Simulation summary

Zn4Te3S (space group P-43m), neutral S interstitial, 32-atom cell, from the pure elements by DFT-PBEsol → defect formation enthalpy ΔHf 0.9 eV
Ga2Al3 (space group C2/m, no. 12), Li incorporated on the Ga sublattice, 1 in every 12 substituted by DFT-PBE → substitution energy E_sub -0.5 eV